We ran DFT-r2SCAN on perovskite barium zirconium sulfide (Pnma) and found that its atomic volume is 25 A^3/atom.
When ZrSi6 (Cmcm) is calculated with DFT-r2SCAN, the net magnetization is 0.0 μB/atom.
We ran DFT-r2SCAN on LiSiBO4 (R3) and found that its net magnetization is 0.0 μB/atom.
When Sr2Cu3Co2N3 (Pc) is calculated with DFT-r2SCAN, the atomic volume is 14 A^3/atom.
We ran DFT-r2SCAN on SrInRuO5 (Pbam) and found that its site magnetic moment (max.) is 1.53 Bohr magnetons, its spontaneous magnetization is 0.00 T and its energy advantage of parallel spin alignment over the best alternative arrangement is -12 meV per magnetic atom.
When Mn3As (Pm-3n) is calculated with DFT-r2SCAN, the enthalpy of formation is -0.1 eV atom⁻¹.
When CuHf2O5 (P-6m2) is calculated with DFT-r2SCAN, the net magnetization is 0.0 μB/atom.
When Sr5O3 (Cmcm) is calculated with DFT-r2SCAN, the enthalpy of formation is -2.0 eV atom⁻¹.